LAK on r2SCAN geometries gives GaN (P63mc) with Ge on 2.78% of the N sites (1.2×10²¹ cm⁻³) (periodic array of neutral dopants, at the undoped r2SCAN lattice, no spin-orbit coupling) (remark: not checked against measurements; the valence band edge is ill-defined) a calculated mean energy of the minority-spin Ge p level in the gap (above the valence band edge) of 1.11 eV, a calculated bottom of the minority-spin Ge p level in the gap (above the valence band edge) of 0.72 eV, a calculated top of the minority-spin Ge p level in the gap (above the valence band edge) of 1.61 eV, a filling of the minority-spin Ge p level in the gap of 67 % and a share on Ge of the minority-spin Ge p level in the gap of 31 %.
LAK on r2SCAN geometries predicts that P6_3mc GaN with a substitutional Ge_N concentration of 9.2×10²⁰ cm⁻³ (2.08% of N sites) (periodic array of neutral dopants, at the undoped r2SCAN lattice, no spin-orbit coupling) (remark: not checked against measurements; the valence band edge is ill-defined) has a calculated mean energy of the minority-spin Ge p level in the gap (above the valence band edge) of 1.06 eV, a calculated bottom of the minority-spin Ge p level in the gap (above the valence band edge) of 0.79 eV, a calculated top of the minority-spin Ge p level in the gap (above the valence band edge) of 1.24 eV, a filling of the minority-spin Ge p level in the gap of 66 % and a share on Ge of the minority-spin Ge p level in the gap of 30 %.